Compound & Symmetry & System & Theory & Remark & Surface energy γ [J/m^2] \\
\hline
titanium monoarsenide (TiAs) & P2₁3 & (001)-oriented surface, 7.5 Å thick & r2SCAN+SOC & doubtful: it includes the strain energy of another functional's geometry & 0.43 \\
(110) CrPt₅ surface & P4/mmm & 3.8 Å thick & DFT-LDA & doubtful: it includes the strain energy of another functional's geometry & 2.90 \\
(10-10) PdTl₂F₆ surface & P-3m1 & 10.2 Å thick & DFT (PBEsol) & - & 0.14 \\
(110) Ta₄W₅Mo surface & P4/mmm & 6.8 Å thick & hybrid DFT (HSE06) & doubtful: it includes the strain energy of another functional's geometry & 3.44 \\
Fe3Co2 & P4/mmm & (110) surface, 5.9 Å film & hybrid DFT (HSE06) & doubtful: it includes the strain energy of another functional's geometry & 2.52 \\
(110) Ti₂FeIn surface & P4/mmm & 8.2 Å thick & DFT (r2SCAN) & - & 1.60 \\
(10-10) InSbTe₂ surface & R-3m & 3.8 Å thick & SCAN+rVV10 & doubtful: it includes the strain energy of another functional's geometry & 0.44 \\
(001) LaCoGe₂ surface & Cmcm & 12.6 Å thick & HISS & doubtful: it includes the strain energy of another functional's geometry & 1.31 \\
(010) Hf₄CN surface & Cmmm & 3.8 Å thick & DFT (r2SCAN) & - & 2.34 \\
(10-10) ErAgSi surface & P-62m & 6.0 Å thick & MACE-MPA-0 (machine-learned potential) & - & 1.46 \\
Bi2SSe2 & Pnma & (010) surface, 6.1 Å film & r2SCAN+D3(BJ)-ATM & doubtful: it includes the strain energy of another functional's geometry & 0.49 \\
(100) K₂CuVS₄ surface & Fddd & 5.3 Å thick & HSEsol & doubtful: it includes the strain energy of another functional's geometry & 0.80 \\